MACE-MPA-0 (machine-learned potential) gives AlTiNbO₆ (space group P4₂nm) an E_f of -2.98 eV/atom.